DFT results

crystal & space group & method & result \\
\hline
BaSrLa4O8 & Pmc21 & r²SCAN & mean Bader basin volume V$_{Bader}$ of Ba 23.5 Å³; mean Bader basin volume V$_{Bader}$ of Sr 17.7 Å³; mean Bader basin volume V$_{Bader}$ of La 18.8 Å³; mean Bader basin volume V$_{Bader}$ of O 15.7 Å³ \\
Ba2Ga(OH)7 & C2/c & r2SCAN shifted to the HSE06 gap & lowest photon energy with direct absorption coefficient α$_{dir}$ ≥ 1 μm⁻¹ 5.98 eV; calculated blueshift of the absorption onset from the bandgap 0.13 eV; lowest photon energy with direct absorption coefficient α$_{dir}$ ≥ 10 μm⁻¹ 6.86 eV; α$_{direct}$ at λ = 589 nm 0.00 per μm; theoretical maximum power conversion efficiency of a 0.5 μm thick solar cell from direct absorption 0.0 % \\
C8H16N4O2 & P21/c & r2SCAN+rVV10 & shortest H–N distance 1.03 angstrom; shortest C–H distance 1.09 angstrom; shortest C–O distance 1.42 angstrom; minimum N–N interatomic distance 1.44 angstrom \\
CeGdS3 & Pnma & r²SCAN & depth of the other spin channel's band edge below the valence band maximum 1.07 eV; conduction band edge splitting ΔE$_c$ between spin channels 0.06 eV \\
YBe2B4O8(BO3) & Pna21 & HSE & calculated smallest direct gap 7.27 eV; bandgap calculated with spin–orbit coupling (SOC) 7.25 eV \\
Ag4ZnIn2 & C2/m & r²SCAN & color coordinate L* 90; CIE a* 1; b* coordinate in CIELAB colour space 1; CIELAB chroma C* 1 \\
AcBeThN3 & P21/m & r²SCAN & shortest Be–N distance 1.66 angstrom; shortest Th–N distance 2.40 angstrom; shortest Ac–N distance 2.65 angstrom \\
Zr$_2$NiSi$_2$ & C2/m, No. 12 & r²SCAN & interband contribution to ε$_2$ at 3 eV 14; interband contribution to ε$_2$ at 5 eV 11 \\
Ag3RuF7 & Cm & r²SCAN & hole effective mass at 4° from the a axis 3.4 m₀; effective hole mass parallel to b 4.2 m₀; effective mass of holes at 4° to the ab-plane normal 20 m₀ \\
La$_2$Au$_3$Zn$_6$ & P$\bar{6}$2m, No. 189 & r²SCAN & mean Bader effective charge Q$_B$ of La 1.64 e; mean Bader effective charge Q$_B$ of Au -1.22 e; mean Bader effective charge Q$_B$ of Zn 0.06 e \\
LaRu$_2$Ga$_3$ & Cmcm, No. 63 & r²SCAN & resistivity–mean free path product along the worst axis 22.9 ×10⁻¹⁶ Ω m² \\
Co$_3$Se$_4$O$_{10}$Cl$_2$ & C2/m, No. 12 & r2SCAN+U & ΔE$_{hull}$ 0.0 meV per atom; density ρ 4.21 g/cm3 \\